Calculated properties

Formula & Symmetry & Method & Band edge's slope at 300 K (valence edge at a fixed lattice) [meV/K] & Band edge's zero point shift (valence edge at a fixed lattice) [meV] & Band edge's shift at 300 K (valence edge at a fixed lattice) [meV] \\
\hline
AlSiP & R3m & DFT (r2SCAN) & 0.17 & 50 & 82 \\